DFT results

We ran DFT-HSE06 on Au6LiAg (Cmmm) (-1.5% uniaxial strain along [010]) and found that its electronic density of states near the Fermi level (within about 0.2 eV) is 0.241 states/eV per atom, its elastic strain energy is 0.567 meV per atom and its stress along the uniaxial loading direction (positive for tension) is -0.731 GPa.
When In2Mg2Sr (I4/mmm) is calculated with DFT-PBEsol, the electronic density of states near the Fermi level (within about 0.2 eV) is 0.444 states/eV per atom.
We ran LDA+SOC on CdIr2Ge2 (I4/mmm) and found that its electronic density of states near the Fermi level (within about 0.2 eV) is 0.288 states/eV per atom.
When AgGaSi5 (P4/mmm) (with the lattice vectors of AgGaAl5) is calculated with HISS+SOC, the electronic density of states near the Fermi level (within about 0.2 eV) is 0.333 states/eV per atom.
We ran SCAN+rVV10 on RbAuS (P-6m2) and found that its electronic density of states near the Fermi level (within about 0.2 eV) is 0.057 states/eV per atom.
When AsCu3Se2Te2 (C2) is calculated with TASK, the electronic density of states near the Fermi level (within about 0.2 eV) is 0.249 states/eV per atom.
When Ni5Ta (P-62m) (uniaxially strained by -1.5% along [0001]) is calculated with WC, the electronic density of states near the Fermi level (within about 0.2 eV) is 0.753 states/eV per atom.
We ran DFT-PBEsol on Cu2VZn (P4/mmm) and found that its electronic density of states near the Fermi level (within about 0.2 eV) is 0.694 states/eV per atom, its average Fermi velocity is 4.393 10⁵ m/s, its modulus of rigidity (Hill average) is 57.58 GPa, its polycrystalline Young's modulus (Hill) is 154.3 GPa, its elastic tensor component C11 is 225.7 GPa and its elastic tensor component C12 is 111.9 GPa.
We ran DFT-PBEsol on MnIn (P6/mmm) (+1% uniaxial strain along [11-20]) and found that its electronic density of states near the Fermi level (within about 0.2 eV) is 1.038 states/eV per atom, its spin polarization ratio near the Fermi energy is -52.01 %, its largest local spin magnetic moment μ_spin is 2.906 μB, its elastic strain energy is 0.303 meV per atom and its stress along the uniaxial loading direction (positive for tension) is 0.617 GPa.
When Nb2S2Se4Sn (P3m1) is calculated with DFT (LDA), the electronic density of states near the Fermi level (within about 0.2 eV) is 0.508 states/eV per atom.
We ran DFT-PBEsol on AuSnTiZn (Pmmm) and found that its electronic density of states near the Fermi level (within about 0.2 eV) is 0.459 states/eV per atom, its average Fermi velocity is 4.646 10⁵ m/s, its modulus of rigidity (Hill average) is 52.19 GPa, its polycrystalline Young's modulus (Hill) is 137.3 GPa, its Poisson's ratio from the Hill-averaged bulk and shear moduli is 0.315 and its longitudinal wave speed cL in a polycrystal is 4.304 km s⁻¹.
We ran TPSS on Pb2SnTe4Zn (P4mm) and found that its electronic density of states near the Fermi level (within about 0.2 eV) is 0.120 states/eV per atom.
When AuPd4 (C2/m) is calculated with WC, the electronic density of states near the Fermi level (within about 0.2 eV) is 1.759 states/eV per atom.
We ran DFT-HSE06 on Mo2PtTa (P4_2/mmc) and found that its electronic density of states near the Fermi level (within about 0.2 eV) is 0.896 states/eV per atom.
When Si3W2Zn (P4mm) is calculated with DFT-r2SCAN, the electronic density of states near the Fermi level (within about 0.2 eV) is 0.577 states/eV per atom, the intraband plasma frequency ωp (isotropic average) is 3.735 eV, the in-plane Drude plasma frequency is 3.951 eV, the intraband plasma energy for polarisation parallel to the c axis is 3.258 eV, the (ρλ)_avg over directions is 12.81 10⁻¹⁶ Ω m² and the bulk resistivity × MFP, basal plane is 11.58 10⁻¹⁶ Ω m².
We ran DFT (LDA) on Ti3Ir2NiZn3 (P-62m) (on the lattice of Ti3Ir2NiAl3) (remark: doubtful: the average over energy may be far from the value at the Fermi level itself, and can even change the other way) and found that its electronic density of states near the Fermi level (within about 0.2 eV) is 0.728 states/eV per atom.
We ran GAM on Al2CuRh (Pmmm) (with the lattice vectors of AgCuAl2) and found that its electronic density of states near the Fermi level (within about 0.2 eV) is 0.379 states/eV per atom and its average Fermi velocity is 6.839 10⁵ m/s.
When BaCd2AuZn (I4mm) is calculated with rev-vdW-DF2, the electronic density of states near the Fermi level (within about 0.2 eV) is 0.609 states/eV per atom.
When In2SbTe (P4/mmm) is calculated with OFR2, the electronic density of states near the Fermi level (within about 0.2 eV) is 0.316 states/eV per atom and the average Fermi velocity is 10.27 10⁵ m/s.
We ran MN15-L on D03 Mn3Si (uniaxially strained by -1.2% along [001]) and found that its electronic density of states near the Fermi level (within about 0.2 eV) is 0.856 states/eV per atom, its average Fermi velocity is 3.148 10⁵ m/s, its spin polarization ratio near the Fermi energy is -31.37 % and its largest local spin magnetic moment μ_spin is 3.006 μB. Experimentally, unstrained Mn3Si (D0_3, Fm-3m) has an ordered moment of 0.19 μB (for Mn, 4.2 K, B/D sites).
We ran DFT-HSE06 on B2CaIr2 (Fddd) and found that its electronic density of states near the Fermi level (within about 0.2 eV) is 0.102 states/eV per atom.
We ran WC on NiSi2Ti (P4/nmm) and found that its electronic density of states near the Fermi level (within about 0.2 eV) is 0.722 states/eV per atom.
We ran MS1 on AgBaPdSr (Amm2) ((001) plane strained biaxially by +2%, remaining dimensions unchanged) and found that its electronic density of states near the Fermi level (within about 0.2 eV) is 0.524 states/eV per atom, its average Fermi velocity is 4.778 10⁵ m/s, its elastic strain energy is 4.878 meV per atom and its average in-plane stress (σxx + σyy)/2 (tensile > 0) is 1.259 GPa.
We ran HSE12s on Ru5Ge2Si3 (P4/mmm) and found that its electronic density of states near the Fermi level (within about 0.2 eV) is 0.102 states/eV per atom.